First-principles data

formula & space group & system & functional & cell volume per atom [Å^3/atom] \\
\hline
WInO4 & Cmmm & +3% biaxial strain in the (001) plane & HSE06 & 12 \\